crystal, symmetry, theory, remark, energy of mixing from InGa2N3 and AlGa2N3 in the Cmc21 structure [meV/atom]
Ga4InAlN6, Cm, DFT-LDA, doubtful: it includes the strain energy of another functional's geometry, 15.47